Calculated properties

When CaNi12P6 (R-3m) is calculated with r2SCAN, the average Bader charge of Ca is 1.48 e, the average Bader charge of Ni is 0.12 e and the average Bader charge of P is -0.48 e. When AgScZr₂ (P4mm) is calculated with r2SCAN, the E_form is -0.08 eV atom⁻¹.